Simulation summary

- SiO$_{2}$/Si(001), O atom (bonded to 2 Si at 1.62 to 1.63 Å with an angle of 128°; 2.9 Å from the defect's centre; 2.1 Å into the amorphous SiO2 from the interface) at an O dangling bond (backed by one Si) with F in place of the O (charge 0; 3.9 Å into the amorphous SiO2 from the interface) in a stack: r2SCAN ΔSCF on HSE06 geometries (remark: atoms' shifts narrowly missed their lab check; one small model of the interface) core-level O 1s binding-energy shift (relative to the same atom without the defect) -0.27 eV
- dimerized Si(100) (2×1) fully covered by OH/H pairs, one per dimer, with the OH groups in line along one side of the row, O atom (bonded to 2 Si of the surface) of reacted MeSO3H (split into CH4O2S (with no bond to the surface) and O (on Si)), adsorbate coverage of 0.85 per nm²: r2SCAN ΔSCF on r2SCAN+rVV10 geometries (remark: not checked against measurements; other products may be lower) core-level O 1s binding-energy shift (relative to O bonded to S in gaseous MeSO3H) -2.70 eV, initial-state part of the O 1s shift (relative to O bonded to S in gaseous MeSO3H) -0.04 eV, final-state (screening) part of the O 1s shift (relative to O bonded to S in gaseous MeSO3H) -2.66 eV
- amorphous InGaZnO4 of low density (5.53 g/cm³), O atom (neighbours Ga at 1.90 Å (which has 4 O), Ga at 1.94 Å (5 O), Zn at 2.12 Å (5 O), In at 2.17 Å (6 O)), defect-free, quenched sample 5: r2SCAN ΔSCF (remark: not checked against measurements; a learned potential made the glass) core-level O 1s binding-energy shift (relative to its element's mean in the defect-free film) 0.09 eV
- amorphous HfO2 on amorphous Al2O3, O atom (bonded to 1 Al at 1.75 Å and 2 Hf at 2.08 to 2.13 Å; 2.1 Å from the defect's centre; 0.6 Å into the amorphous Al2O3 from the interface) at an O vacancy (charge +2; 1.9 Å into the amorphous Al2O3 from the interface) in a stack: HSE06 ΔSCF (remark: atoms' shifts narrowly missed their lab check; one small model of the interface; includes a wider rearrangement of the stack; the band offset between the layers probably has the wrong sign) core-level O 1s binding-energy shift (relative to the mean line inside the amorphous HfO2 without the defect) 0.77 eV
- bare, unpassivated NiSi(010) (space group No. 62, Pnma setting, b shortest), O atom (bonded to 2 Si of the surface) of reacted RuO4 (split into O3Ru (on Ni and Si) and O (on Si)), adsorbate coverage of 0.89 per nm²: RPBE ΔSCF on r2SCAN+rVV10 geometries (remark: not checked against measurements; the thin slab distorts; the surface is metastable, as it has a lower form; other products may be lower) core-level O 1s binding-energy shift (relative to O bonded to Ru in gaseous RuO4, after adding the adsorbate-free surface's work function) -4.07 eV
- amorphous oxide with a metal composition of In:Ga:Zn = 4:2:3, O atom (neighbours Ga at 1.87 Å (which has 4 O), In at 2.13 Å (4 O), In at 2.16 Å (5 O); 2.76 Å from the defect) at an O vacancy (charge 0; the missing O was bonded to 1 In, 1 Ga and 2 Zn; nearest metals Ga at 1.7 Å, Zn at 1.9 Å, Zn at 2.0 Å, In at 2.9 Å and Ga at 3.2 Å): r2SCAN ΔSCF (remark: not checked against measurements; a learned potential made the glass) core-level O 1s binding-energy shift (relative to its element's mean in the defect-free film) -0.15 eV
- HfO$_{2}$ with an interfacial layer of SiO$_{2}$ on Si$_{0.75}$Ge$_{0.25}$(001) strained to match silicon, O atom (bonded to 2 Si at 1.61 to 1.62 Å with an angle of 137°; 4.0 Å from the defect's centre; 2.1 Å into the amorphous SiO2 from the SiO2/HfO2 interface nearest the channel's upper face) at interstitial H (charge -1; 2.2 Å into the amorphous SiO2 from the Si0.75Ge0.25/SiO2 interface at the channel's upper face) in a stack: HSE06 ΔSCF (remark: atoms' shifts narrowly missed their lab check; one small model of the interface; the alloy is an ordered stand-in; includes a wider rearrangement of the stack; atoms move off their sites) core-level O 1s binding-energy shift (relative to the mean line inside the amorphous SiO2 on the channel's upper face without the defect) -0.03 eV
- low quartz (SiO$_{2}$), As$_{\mathrm{Si}}$, charge +1, atom: O with 1 As at 1.68 Å and 1 Si at 1.68 Å, 1.7 Å from the defect: HSE06 ΔSCF on r2SCAN geometries (remark: such values missed their lab check) core-level O 1s binding-energy shift (relative to the perfect crystal) 2.10 eV
- amorphous oxide with a metal composition of In:Ga:Zn = 10:1:1, O atom (of a hydroxyl; neighbours Ga at 1.95 Å (which has 4 O), In at 2.40 Å (6 O), In at 2.58 Å (6 O); H at 0.989 Å; 0.99 Å from the defect) at interstitial H (charge -1; as a hydroxyl; nearest metals Ga at 2.4 Å, In at 2.8 Å, In at 3.0 Å, In at 3.1 Å and In at 3.1 Å): r2SCAN ΔSCF (remark: a learned potential made the glass; metals trap two of the electrons, and in HSE06 such forms are almost never as stable as charge +1; includes a lasting rearrangement of the glass; without the cell's charged background, about 0.2 eV higher per unit of positive charge) core-level O 1s binding-energy shift (relative to its element's mean in the defect-free film) 1.34 eV
- amorphous oxide with a metal composition of In:Ga:Zn = 2:1:1, O atom (neighbours Ga at 1.85 Å (which has 4 O), Zn at 1.90 Å (4 O), In at 2.22 Å (4 O), In at 2.32 Å (6 O); 3.49 Å from the defect) at an O vacancy holding one H (charge +1; as H on metal; the missing O was bonded to 1 In and 2 Ga; nearest metals In at 1.9 Å, Ga at 2.4 Å, Ga at 2.7 Å, Zn at 3.2 Å and Zn at 3.3 Å): LAK ΔSCF on r2SCAN geometries (remark: not checked against measurements; a learned potential made the glass; without the cell's charged background, about 0.2 eV higher per unit of positive charge) core-level O 1s binding-energy shift (relative to its element's mean in the defect-free film) -0.01 eV
- SiO2 on 4H-SiC(1-100), O atom (bonded to 2 Si at 1.65 Å with an angle of 116°; 3.9 Å from the defect's centre; 4.2 Å into the amorphous SiO2 from the interface) at a Si dangling bond (backed by three C) with added F (charge 0; 0.5 Å into the amorphous SiO2 from the interface) in a stack: PBEsol ΔSCF on HSE06 geometries (remark: atoms' shifts narrowly missed their lab check; one small model of the interface) core-level O 1s binding-energy shift (relative to the same atom without the defect) -0.08 eV, initial-state part of the O 1s shift (relative to the same atom without the defect) -0.10 eV, final-state (screening) part of the O 1s shift (relative to the same atom without the defect) 0.02 eV
- wurtzite ZnO, V$_{\mathrm{Zn}}$-Ga$_{\mathrm{Zn}}$ pair, charge -1, atom: O with 3 Zn at 1.88 to 1.89 Å, 2.1 Å from the defect: r2SCAN ΔSCF (remark: such values missed their lab check) core-level O 1s binding-energy shift (relative to the perfect crystal) -1.47 eV, initial-state part of the O 1s shift (relative to the perfect crystal) -1.52 eV, final-state (screening) part of the O 1s shift (relative to the perfect crystal) 0.05 eV
- cubic In$_{2}$O$_{3}$, V$_{\mathrm{O}}$-Ga$_{\mathrm{In}}$ pair, charge +2, on the In site with 6 O at 2.13 to 2.23 Å, atom: O with 1 Ga at 1.96 Å and 3 In at 2.14 to 2.41 Å, 2.0 Å from the defect: HSE06 ΔSCF on r2SCAN geometries (remark: such values missed their lab check) core-level O 1s binding-energy shift (relative to the perfect crystal) 1.09 eV
- amorphous oxide with a metal composition of In:Ga:Zn = 3:1:2, O atom (neighbours Ga at 1.81 Å (which has 4 O), Zn at 1.90 Å (5 O), In at 2.23 Å (6 O); 3.4 Å from the defect) at an O vacancy (charge 0; the missing O was bonded to 2 In and 1 Ga; nearest metals In at 1.7 Å, In at 2.3 Å, Ga at 2.4 Å, Ga at 3.1 Å and Zn at 3.5 Å): LAK ΔSCF on r2SCAN geometries (remark: not checked against measurements; a learned potential made the glass; it may ionize in a larger cell) core-level O 1s binding-energy shift (relative to its element's mean in the defect-free film) -0.53 eV
- Hf$_{0.5}$Zr$_{0.5}$O$_{2}$/SiO$_{2}$ on a (001)-oriented silicon substrate, O atom (bonded to 2 Si at 1.65 to 1.66 Å with an angle of 145°; 1.7 Å from the defect's centre; 0.1 Å into the Si from the Si/SiO2 interface at the channel's upper face) at a Si dangling bond (backed by two Si and one O) (charge 0; spin moment 1 μB; 0.6 Å into the Si from the Si/SiO2 interface at the channel's upper face) in a stack: HSE06 ΔSCF (remark: atoms' shifts narrowly missed their lab check; one small model of the interface; the mean of any spin-split line) core-level O 1s binding-energy shift (relative to the same atom without the defect) -0.12 eV
- Ru(0001) fully covered with fcc-site H, O atom (in C2H2F3O2; bonded to H and C) of reacted CF3COOH (turned into C2H2F3O2 (with H from the slab, on Ru)), adsorbate coverage of 0.99 per nm²: RPBE ΔSCF on r2SCAN+rVV10 geometries (remark: not checked against measurements; other products may be lower) core-level O 1s binding-energy shift (relative to O bonded to H and C in gaseous CF3COOH, after adding the adsorbate-free surface's work function) -3.28 eV
- clean Co(0001), O atom (bonded to H and C, and to Co of the surface) of intact adsorbed EtOH, adsorbate coverage of 1.19 per nm²: RPBE ΔSCF on r2SCAN+rVV10 geometries (remark: not checked against measurements) core-level O 1s binding-energy shift (relative to O bonded to H and C in gaseous EtOH, after adding the adsorbate-free surface's work function) -0.87 eV
- non-crystalline HfO$_{2}$ layer over a non-crystalline SiO$_{2}$ underlayer, O atom (bonded to 3 Hf at 2.03 to 2.11 Å; 5.2 Å into the amorphous HfO2 from the interface) in a stack: PBEsol ΔSCF on HSE06 geometries (remark: atoms' shifts narrowly missed their lab check; one small model of the interface) core-level O 1s binding-energy shift (relative to the mean line inside the amorphous HfO2) 0.31 eV, initial-state part of the O 1s shift (relative to the mean line inside the amorphous HfO2) 0.25 eV, final-state (screening) part of the O 1s shift (relative to the mean line inside the amorphous HfO2) 0.06 eV
- ($\bar{1}$11)-oriented monoclinic HfO$_{2}$ after surface hydroxylation (2.3 × 10¹⁴ terminal and 2.3 × 10¹⁴ bridging OH groups/cm²), O atom (in C3H9HfO3; bonded to C and Hf, and to Hf of the surface; one of 2 alike) of the adsorbed product of the step O-H* + Hf(OMe)4 → O-Hf(OMe)3* + MeOH, adsorbate coverage of 0.76 per nm²: r2SCAN ΔSCF on r2SCAN+rVV10 geometries (remark: not checked against measurements; the product may have lower forms) core-level O 1s binding-energy shift (relative to O bonded to C and Hf in gaseous Hf(OMe)4) 0.05 eV, initial-state part of the O 1s shift (relative to O bonded to C and Hf in gaseous Hf(OMe)4) 1.30 eV, final-state (screening) part of the O 1s shift (relative to O bonded to C and Hf in gaseous Hf(OMe)4) -1.25 eV
- amorphous InZnO_x (In/Zn = 1/3), O atom (neighbours Zn at 1.95 Å (which has 4 O), Zn at 2.01 Å (4 O), Zn at 2.01 Å (3 O), In at 2.08 Å (5 O); 2.77 Å from the defect) at an O vacancy (charge 0; the missing O was bonded to 1 In and 3 Zn; nearest metals Zn at 1.6 Å, Zn at 1.8 Å, In at 1.9 Å, Zn at 3.1 Å and Zn at 3.2 Å): HSE06 ΔSCF on r2SCAN geometries (remark: not checked against measurements; a learned potential made the glass; it may ionize in a larger cell) core-level O 1s binding-energy shift (relative to its element's mean in the defect-free film) 0.03 eV
- pristine NiAl(110), O atom (in Cl3MoO; bonded to Mo, and to Al of the surface) of reacted MoOCl4 (split into Cl3MoO (on Al and Ni) and Cl (on Al and Ni)), adsorbate coverage of 1.08 per nm²: r2SCAN ΔSCF on r2SCAN+rVV10 geometries (remark: not checked against measurements; other products may be lower) core-level O 1s binding-energy shift (relative to O bonded to Mo in gaseous MoOCl4, after adding the adsorbate-free surface's work function) -4.14 eV, initial-state part of the O 1s shift (relative to O bonded to Mo in gaseous MoOCl4, after adding the adsorbate-free surface's work function) -1.51 eV, final-state (screening) part of the O 1s shift (relative to O bonded to Mo in gaseous MoOCl4, after adding the adsorbate-free surface's work function) -2.63 eV
- amorphous Al2O3 on β-Ga2O3(-201), O atom (bonded to 3 Al at 1.80 to 1.82 Å; 5.7 Å into the amorphous Al2O3 from the interface) in a stack: HSE06 ΔSCF (remark: atoms' shifts narrowly missed their lab check; one small model of the interface; the glass has partly ordered; includes this model's interface dipole) core-level O 1s binding-energy shift (relative to the mean line inside the β-Ga2O3) 0.65 eV
- amorphous oxide with a metal composition of In:Ga:Zn = 5:1:6, O atom (neighbours Zn at 2.07 Å (which has 5 O), In at 2.12 Å (5 O), Zn at 2.13 Å (4 O), In at 2.19 Å (5 O); 2.44 Å from the defect) at an O vacancy holding one H (charge +1; as H on metal; the missing O was bonded to 1 In and 3 Zn; nearest metals Zn at 1.8 Å, In at 2.1 Å, Zn at 2.4 Å, Zn at 2.4 Å and In at 3.6 Å): HSE06 ΔSCF on r2SCAN geometries (remark: not checked against measurements; a learned potential made the glass; without the cell's charged background, about 0.2 eV higher per unit of positive charge) core-level O 1s binding-energy shift (relative to its element's mean in the defect-free film) 0.06 eV
- clean β-Ga$_{2}$O$_{3}$(010) surface, O atom (in ClMoO2; bonded to Mo) of the adsorbed product of the step MoO2Cl2 → MoO2Cl* + Cl*, adsorbate coverage of 0.73 per nm²: PBEsol ΔSCF on r2SCAN+rVV10 geometries (remark: not checked against measurements; the surface is metastable, as it has a lower form; the product may have lower forms; less sure, as electrons probably drifted into a level that the hole pulls down) core-level O 1s binding-energy shift (relative to O bonded to Mo in gaseous MoO2Cl2) -1.12 eV